Simulation summary

Al$_2$O$_3$/GaN(0001), Al atom (bonded to 1 H at 1.61 Å and 4 O at 1.83 to 1.99 Å; bonded to the added H; 4.7 Å into the amorphous Al2O3 from the interface at the Ga face (0001) of GaN) at interstitial H (charge -1; 4.2 Å into the amorphous Al2O3 from the interface at the Ga face (0001) of GaN) in a stack; HSE06 ΔSCF (remark: atoms' shifts narrowly missed their lab check; one small model of the interface; the glass has partly ordered; the frozen core made Al's shifts 12% off in test molecules); Al 2p core-level shift relative to the same atom in the defect-free structure: -1.45 eV
non-crystalline Al$_2$O$_3$ layer over a non-crystalline In$_3$GaZn$_2$O$_8$ underlayer, Al atom (bonded to 3 O at 1.75 to 1.81 Å and 1 In at 2.89 Å; 1.6 Å from the defect's centre; 0.3 Å into the amorphous Al2O3 from the interface) at an O vacancy (charge 0; 0.6 Å into the amorphous In3GaZn2O8 from the interface) in a stack; r2SCAN ΔSCF on HSE06 geometries (remark: atoms' shifts narrowly missed their lab check; one small model of the interface; the frozen core made Al's shifts 12% off in test molecules); core-level shift (CLS) of Al 2p from its mean binding energy inside the pristine (defect-free) amorphous Al$_2$O$_3$: -0.62 eV